Simulation summary

Q: What does r²SCAN molecular dynamics give for the recoil ejection of C from the surface of clean TiC(100) surface (carbon at the very top of the slab, attached through 5 C–Ti bonds, recoiling perpendicularly outward, 0 K, 0.75 nm² cell) (remark: not checked against measurements)?
A: The outward E_kin of C after escape (estimate for 9.722 eV recoil) is 0.36 eV and the outward E_kin of C after escape (estimate for 12.91 eV recoil) is 3.62 eV.